Simulation summary

InAl<sub>2</sub>As<sub>3</sub> (11-20) surface (space group P3m1), 6.2 Å thick by DFT (r2SCAN) → nearest-neighbor distance averaged over all atoms 2.468 Å, film thickness measured between the outermost atomic centers 4.863 Å, smallest interatomic separation 2.416 Å